DFT-LDA run on CdSnSSe, 2D sheet, ε_biax = -1.6% in plane finished: lowest zone-center optical phonon frequency (negative if imaginary) = 52.14 cm-1
rVV10 run on AlB₂N₃ (space group Fmm2), at 2 GPa finished: lowest zone-center optical phonon frequency (negative if imaginary) = -37.55 cm-1
EAM (force field) run on AlCoAg₂ (space group P4/mmm), at 6 GPa finished: lowest zone-center optical phonon frequency (negative if imaginary) = 121.4 cm-1
r2SCAN meta-GGA run on Sc₂YN₃ (space group P3̄m1), under uniaxial strain of +2% in the [0001] direction, other dimensions fixed finished: lowest zone-center optical phonon frequency (negative if imaginary) = 139.1 cm-1
DFT (PBE) run on AlGaIn₂O₆ (space group R3) finished: lowest zone-center optical phonon frequency (negative if imaginary) = 127.0 cm-1
SevenNet-l3i5+D3(BJ) (machine-learned potential) run on HfAl₂BaO₆ (space group R32) finished: lowest zone-center optical phonon frequency (negative if imaginary) = -245.3 cm-1
GFN1-xTB (tight binding) run on WSe₂ (tungsten diselenide), 2D sheet finished: lowest zone-center optical phonon frequency (negative if imaginary) = 180.5 cm-1
MACE-MPA-0 (machine-learned potential) run on Ge₃Si₃N₈ (space group C2) finished: lowest zone-center optical phonon frequency (negative if imaginary) = 173.7 cm-1
optB86b-vdW run on In₂PtLi (space group Fm3̄m) finished: lowest zone-center optical phonon frequency (negative if imaginary) = 107.4 cm-1
Stillinger-Weber (force field) run on Hg₂SSe (space group P3m1), -0.75% equibiaxial strain in (0001) finished: lowest zone-center optical phonon frequency (negative if imaginary) = 49.94 cm-1
SevenNet-l3i5 (machine-learned potential) run on CuPtTi₂ (space group P4/mmm) finished: lowest zone-center optical phonon frequency (negative if imaginary) = 85.79 cm-1
MACE-MPA-0 (machine-learned potential) run on AlCo₂W (space group Fm3̄m) finished: lowest zone-center optical phonon frequency (negative if imaginary) = 137.5 cm-1
DFT (PBEsol) run on PaYO₄ (space group I4₁/amd), +3% equibiaxial strain in (001) finished: lowest zone-center optical phonon frequency (negative if imaginary) = 124.0 cm-1, mean electronic dielectric constant ε_∞ = 5.515, orientationally averaged refractive index in the long-wavelength limit = 2.349, birefringence n_∥ − n_⊥ relative to the optic axis = 0.011
SevenNet-l3i5 (machine-learned potential) run on MoV₂TaCN₃ (space group P3m1) finished: lowest zone-center optical phonon frequency (negative if imaginary) = 57.62 cm-1
r2SCAN meta-GGA run on GaSb₃N₄ (space group P4̄3m) finished: lowest zone-center optical phonon frequency (negative if imaginary) = -303.9 cm-1
PET-OMat-S (machine-learned potential) run on CoCu3 (space group Cmmm) finished: lowest zone-center optical phonon frequency (negative if imaginary) = -63.03 cm-1
DFT (PBE) run on Sn₂BiKO₆ (space group Fm3̄m) finished: lowest zone-center optical phonon frequency (negative if imaginary) = -276.1 cm-1
PBE+D3(BJ) run on Se (selenium) (space group P3₁21), +1.5% equibiaxial strain in (0001) finished: lowest zone-center optical phonon frequency (negative if imaginary) = 121.8 cm-1
PW91 run on Si₂GeSn (space group P3m1), +2% equibiaxial strain in (0001) finished: lowest zone-center optical phonon frequency (negative if imaginary) = 58.00 cm-1
r2SCAN meta-GGA run on WSeTe, 2D sheet, ε_biax = +4.5% in plane finished: lowest zone-center optical phonon frequency (negative if imaginary) = 135.9 cm-1
PET-OMat-S (machine-learned potential) run on MnFeP2 (space group Pmn21) finished: lowest zone-center optical phonon frequency (negative if imaginary) = 180.8 cm-1
PET-OMat-S (machine-learned potential) run on Al₆WNb (space group P4/mmm) finished: lowest zone-center optical phonon frequency (negative if imaginary) = 114.4 cm-1
MACE-MPA-0 (machine-learned potential) run on Ga2Al2AsSb3 (space group P-4m2) finished: lowest zone-center optical phonon frequency (negative if imaginary) = 55.87 cm-1
PET-OMat-S (machine-learned potential) run on GaInPAs (space group R3m), -1% equibiaxial strain in (0001) finished: lowest zone-center optical phonon frequency (negative if imaginary) = 53.02 cm-1